Simulation summary

formula & case & method & remark & ⁶⁷Zn NMR quadrupolar coupling parameter C_Q [MHz] \\
\hline
amorphous InGaZnO4 (cooled at 270 K/ps) & Zn atom (bonded to 5 O; 3.33 Å from the defect) at an O vacancy holding one H (charge -1; as H on metal; the missing O was bonded to 1 In, 1 Ga and 2 Zn; nearest metals Zn at 1.7 Å, Zn at 1.8 Å, Ga at 1.8 Å, In at 2.6 Å and Zn at 3.3 Å) & HSE06 on r2SCAN geometries & such values missed their lab check; a learned potential made the glass; it may ionize in a larger cell; metals trap two of the electrons, and in HSE06 such forms are almost never as stable as charge +1 & 20.2 \\